Simulation summary

Zr2GeSiO8 (space group Pmmm) by DFT (LDA) → hole effective mass (harmonic mean over directions) 2.119 m_e
TiCo2Al (space group P4/mmm), uniaxially strained by -4.5% along [001] by DFT-PBE → net magnetic moment μ 0.21 μ_B/atom [measured: unstrained TiCo2Al (L2_1, Fm-3m): saturation moment per atom 0.175 μB]
NbWSSe3 (space group P3m1), ε_biax = +3% in the (0001) plane, all other strains zero by PBE+D3(BJ) → computed E_gap 0.00 eV
AlV (space group P-6m2) by DFT-PBEsol → formation energy -0.15 eV atom⁻¹
AlBNP (space group P3m1), ε_biax = +2% in the (0001) plane, all other strains zero by HSE06@PBE → computed lowest direct bandgap 1.987 eV
Ca2CdZnO4 (space group P4/mmm) by SevenNet-l3i5 (machine-learned potential) → formation energy -2.01 eV atom⁻¹
InB5P6 (space group P-62m) by GFN1-xTB (tight binding) → wavenumber of the lowest-lying optical phonon at the Brillouin zone centre (negative if imaginary) -385.0 1/cm
ScZnAlO4 (space group R3m) by DFT-PBEsol → isotropic shear modulus μ (Hill approximation) 32.14 GPa, Young's modulus (Voigt–Reuss–Hill average) 90.64 GPa, elastic constant C11 235.4 GPa, elastic constant C12 207.4 GPa, elastic constant C13 90.15 GPa